Computed values

[r2SCAN+D3(BJ)-ATM] InSiGe2C3N (Pm, No. 6), at the lattice parameters of GaSiGe2C3N: hole mass (harmonic mean over directions) = 0.580 m_e
[PBEsol] K3AlF6 (I4/mmm) (remark: doubtful): hole mass (harmonic mean over directions) = 6.064 m_e
[rev-vdW-DF2] Pb2BiTaO6 (C2/m, No. 12), (100) biaxial strain, ε = -1%: hole mass (harmonic mean over directions) = 0.513 m_e, energy relative to the unstrained cell = 2.028 meV/atom, mean in-plane stress, positive in tension = -2.447 GPa
[TASK] Ca2SF2 (P-3m1, No. 164) (remark: doubtful): hole mass (harmonic mean over directions) = 1.276 m_e
[SCAN] AlSiO3 (P-31m, No. 162): hole mass (harmonic mean over directions) = 0.846 m_e
[sX-LDA] Sr2ZnO3 (P-3m1, No. 164) (remark: doubtful): hole mass (harmonic mean over directions) = 1.067 m_e
[HSE06] zirconium oxide (ZrO2) (P4_2/nmc, No. 137), shear strain of +0.75% between the [001] and [110] directions (remark: doubtful): hole mass (harmonic mean over directions) = 1.221 m_e
[vdW-DF-cx] Pb3CdS2Se2 (R3m, No. 160): hole mass (harmonic mean over directions) = 0.256 m_e
[rVV10] C4H4N8O2 (P2_1/c, No. 14), -2.4% uniaxial strain parallel to [001]: hole mass (harmonic mean over directions) = 2.727 m_e
[mBJ] C16H12N8Se2 (P-1, No. 2), external pressure of 4.5 GPa (remark: doubtful): hole mass (harmonic mean over directions) = 3.364 m_e
[HSE06] Ga2Se2Te (I4_1md, No. 109), +1.5% equibiaxial strain in (001), other strain components zero (remark: doubtful): hole mass (harmonic mean over directions) = 0.543 m_e
[HSE06+D3] C6H6Cl2N2O (P-1, No. 2) (remark: doubtful): hole mass (harmonic mean over directions) = 3.029 m_e